Simulation summary

| Crystal | Space group | Case | Theory | Remark | Surface formation energy [J/m²] |
|---|---|---|---|---|---|
| Al2Se2S | Imm2 | (130)-oriented surface | r2SCAN meta-GGA | - | 0.45 |
| NiCoSr2Ge2N | Cm | (20-1)-oriented surface | r2SCAN meta-GGA | - | 0.61 |
| In2Y2Se5 | P3m1 | (01-12)-oriented surface | r2SCAN+rVV10 | may be polar | 0.56 |
| PS2 | P2_1 | (10-1)-oriented surface | r2SCAN+rVV10 | - | 0.17 |
| Co4YSm | F-43m | (100)-oriented surface | r2SCAN meta-GGA | - | 1.46 |
| HfAgRbTe3 | P2_1/m | (001)-oriented surface | r2SCAN meta-GGA | - | 0.25 |
| Ca4OF6 | P4_2/nmc | (201)-oriented surface | r2SCAN meta-GGA | - | 0.59 |
| K2MnCr2S6 | Cm | (100) surface | r2SCAN meta-GGA | may be polar | 0.44 |